F-terminated α-Al₂O₃(0001) (10.2 F/nm²), top Al atom (originally bonded to 3 F and 3 O) carrying 1 Cl (the surface has 1 F fewer), rebuilt surface geometry, in-plane cell area 1.37 nm² | r2SCAN+rVV10 (remark: the starting site has a lower form; the surface has many rebuilt forms, and lower ones may exist) | net Bader charge on the Al atom: 2.60 e | outward shift of the Al atom: -0.10 Å | shortest Al–surface bond length: 1.73 Å | number of unbroken bonds between the Al atom and the surface: 5